Computed values

CH$_{2}$OH adsorbed on Mo(110) already carrying 1.7 C$_{6}$H$_{6}$ adsorbates per square nanometre (simulation cell of 1.75 nm² in the surface plane) was studied in RPBE//rev-vdW-DF2 (remark: the same calculation in rev-vdW-DF2 missed its lab check on clean surfaces), where its formation energy w.r.t. CH$_{4}$(g) + H$_{2}$O(g) + H$_{2}$(g) equals 1.55 eV.

Within r2SCAN, interstitial O near the interface of Al2O3 on Al0.25Ga0.75N(0001) (4.8 Å into the Al0.25Ga0.75N from interface 1, the Ga face, (0001), of Al0.25Ga0.75N against Al2O3, bonded to 2 Al + 2 Ga at charge +2, bonded to 3 Al at charge -2, Fermi level at the VBM of Al0.25Ga0.75N, against O2 molecules) (remark: one site in one model; includes a wider rearrangement of the stack; the defect moves or rebonds away from this site; not checked against measurements) is found to have a formation energy of the +2 charge state of -0.57 eV, a formation energy of the +1 charge state of 0.35 eV, a formation energy of the 0 charge state of 0.80 eV, a formation energy of the -1 charge state of 3.66 eV and a formation energy of the -2 charge state of 5.77 eV.

CH2CH2I adsorbed on Ru(0001) precovered with 2.0 CH2CHCHCH2 per nm² (1.02 nm² cell) was studied in optB88-vdW//rev-vdW-DF2 (remark: the same calculation in rev-vdW-DF2 missed its lab check on clean surfaces; an adsorbed state may be short-lived), where its formation energy w.r.t. CH$_{4}$(g) + HI(g) + H$_{2}$(g) equals 0.65 eV.

Within DD-PBE0, interstitial O in amorphous In-Zn oxide (In:Zn = 5:1) (at a site where it rests at charge 0 as a peroxide ion, with O bonded to Zn at 1.95 Å, In at 2.36 Å, and O bonded to Zn at 2.12 Å, In at 2.15 Å, Fermi level at the conduction band minimum, against ½O2) (remark: a learned potential made the glass; not checked against measurements, and a related check on crystals missed; a single hole may be bound too weakly; one site in one model; includes a lasting rearrangement of the glass) is found to have an energy required to form the defect in charge state -1 of 0.28 eV.

Within RPBE//rev-vdW-DF2, B adatom on Rh(111) precovered with 23.5 B atoms per nm² (simulation cell of 1.57 nm² in the surface plane) (remark: the same calculation in rev-vdW-DF2 missed its lab check on clean surfaces; the surface itself rearranges; the layer has a lower arrangement that the search missed; the search may have missed a lower arrangement of the layer) is found to have a formation energy relative to BH$_{3}$(g) and H$_{2}$(g) of -1.30 eV.

interstitial molecular N$_{2}$ in amorphous In$_{2}$O$_{3}$ (at a site beside a void where it rests at charge 0 as an N2 molecule, with N bonded to no metal, and N bonded to In at 2.53 Å, In at 2.64 Å, Fermi level at the conduction band minimum, against N2 gas) was studied in DD-PBE0 (remark: a learned potential made the glass; not checked against measurements; without dispersion; one site in one model; includes a lasting rearrangement of the glass), where its energy required to form the defect in charge state 0 equals 1.56 eV.

Within RPBE//rev-vdW-DF2, SiHI2 adsorbed on Si-terminated CoSi2(111) precovered with 1.3 iPr-amd per nm² (1.49 nm² cell, iPr-amd: N,N'-diisopropylacetamidinate) (remark: the same calculation in rev-vdW-DF2 missed its lab check on clean surfaces) is found to have a formation energy w.r.t. HI(g) + SiH$_{4}$(g) + H$_{2}$(g) of -0.59 eV.

Within optB88-vdW//rev-vdW-DF2, cyclo[C(CHC)CHCHCHCH] adsorbed on Al-terminated Ni2Al3(10-11) (remark: the same calculation in rev-vdW-DF2 missed its lab check) is found to have a formation energy relative to CH$_{4}$(g) and H$_{2}$(g) of 6.59 eV.